{"formula": "NiAs-type SnCu", "case": "4 GPa", "xc": "vdW-DF-cx", "remark": "without LO-TO splitting", "ω_max(Γ) [cm⁻¹]": 264}
{"formula": "PbCdSe2 (lead cadmium selenide)", "sg": "R-3m", "xc": "PET-OMAD-S (machine-learned potential)", "stiffness matrix element C44 [GPa]": 28.97, "νH": 0.316, "longitudinal sound speed in the polycrystalline material [km/s]": 3.363, "polycrystalline transverse sound velocity [km/s]": 1.745, "Debye temperature from elastic constants [K]": 198.3}